First-principles data

Task: estimate the r2SCAN ΔSCF on r2SCAN+rVV10 geometries result for a surface Cu atom (bonded to 9 Cu, and to Al of the adsorbate; level with the adsorbate-free surface's top heavy atom; one of 2 alike) beside the adsorbed product of the step AlMe2(OiPr) → AlMe(OiPr)* + Me* on bare Cu(111) (coverage 1.14 per nm²) (remark: its lab check passed, but had no case like this; the product may have lower forms).
Answer: EB(Cu 2p3/2) (EF = 0, calibrated to one experimental line) 932.95 eV, XPS chemical shift of Cu 2p3/2 from the substrate component 0.14 eV, Cu 2p3/2 initial-state shift vs. the substrate line 0.16 eV and final-state (screening) contribution to the Cu 2p3/2 binding energy shift from the substrate line -0.02 eV